PBEsol+U+SOC predicts that NdTeCl (space group P4/nmm) has a magnetization M of 0.99 Bohr magnetons per atom.

HISS gives a (100) film of Sr2Ni3 (about 8 Å thick, with Ca for the outermost Sr) a magnetization M of 0.35 Bohr magnetons per atom.